Calculated properties

r2SCAN+rVV10 gives SnVO3(PO4) [P-1] a mass density of 3.46 g cm⁻³, a formation energy ΔEcp relative to the most competing phases of 12 meV atom⁻¹ and an atomization energy per atom of 5.50 eV per atom.

r2SCAN meta-GGA gives PtBe [P4/mmm, #123] a mass density of 14.91 g cm⁻³, a formation energy ΔEcp relative to the most competing phases of -27 meV atom⁻¹, an atomization energy per atom of 5.51 eV per atom and a N(EF) of 0.20 per eV per atom.

r2SCAN+rVV10 gives CsSn15Te15F [P1] a mass density of 6.14 g cm⁻³ and an atomization energy per atom of 3.27 eV per atom.

r2SCAN meta-GGA gives Zr2W3Re [P6_3/mmc, #194] a mass density of 13.96 g cm⁻³, a formation energy ΔEcp relative to the most competing phases of 22 meV atom⁻¹, an atomization energy per atom of 7.35 eV per atom and a N(EF) of 0.53 per eV per atom.

r2SCAN meta-GGA gives Mg3Ga4O9 [C2/m, #12] a mass density of 5.06 g cm⁻³, a formation energy ΔEcp relative to the most competing phases of 38 meV atom⁻¹ and an atomization energy per atom of 5.06 eV per atom.

r2SCAN+rVV10 predicts that K2MgGeTe4 [I-42m, #121] has a mass density of 4.37 g cm⁻³, a formation energy ΔEcp relative to the most competing phases of -28 meV atom⁻¹ and an atomization energy per atom of 3.07 eV per atom.

r2SCAN meta-GGA gives Cd2ZnBeTe4 [I-42m, #121] a mass density of 5.59 g cm⁻³ and an atomization energy per atom of 2.57 eV per atom.

r2SCAN meta-GGA predicts that MnRuIrSn [P4_2/mmc, #131] has a mass density of 12.74 g cm⁻³, an atomization energy per atom of 5.25 eV per atom and a N(EF) of 0.55 per eV per atom.